PBEsol run on 4H-Ge (P63/mmc), +2% biaxial strain in the (0001) plane finished: mean in-plane stress (negative in compression) = 2.950 GPa